Compound & Space group & System & Functional & Remark & γ_surf [J/m^2] & experiment \\
\hline
WC-type niobium mononitride(11-20) surface & P-6m2 & thickness t = 7.3 Å & LDA & - & 3.4 & - \\
beta-HgS & F-43m & (110) surface, 14.6 Å film & Stillinger-Weber (force field) & - & 0.7 & - \\
orthorhombic Cd3SSe2(010) surface & Imm2 & thickness t = 12.7 Å & Stillinger-Weber (force field) & - & 0.8 & - \\
β-silicon nitride(0001) surface & P6_3/m & thickness t = 5.9 Å & PBEsol & doubtful: it includes the strain energy of another functional's geometry & 2.8 & Si3N4 (phase not stated): mean surface energy = 1.8 J/m² (clean powder surface) \\
vacancy-ordered double perovskite cesium hexachlorotungstate(IV) & - & (111) slab, thickness t = 12.2 Å & PBEsol & doubtful: it includes the strain energy of another functional's geometry & 0.1 & - \\
trigonal AlBN2(11-20) surface & P3m1 & thickness t = 4.3 Å & PBE & - & 1.3 & - \\
monoclinic CoGeIrSi(100) surface & P2_1 & thickness t = 13.9 Å & PBE & - & 1.5 & - \\
L10 AgAu(101) surface & - & thickness t = 9.6 Å & PBE & - & 0.8 & - \\